Calculated properties

[SCAN] Mg3HgO4 in Cmmm, orthorhombic, -1.5% biaxial strain in the (100) plane: atomic volume = 10.5 Å3/atom
[MACE-MPA-0 (machine-learned potential)] KLaHfTiO6 in Pmm2, orthorhombic: atomic volume = 13.3 Å3/atom
[DFT-PBE] Sr2HfTiO6 in Pmm2, orthorhombic: cell length a = 4.055 angstrom, b lattice parameter = 8.011 angstrom, unit-cell edge length c = 4.141 angstrom, density = 6.142 g/cm^3, mean nearest-neighbour distance = 2.094 angstrom
[revPBE] WTaS4, two-dimensional structure: density of electronic states g(E) within roughly 0.2 eV on either side of the Fermi level = 0.404 states/eV per atom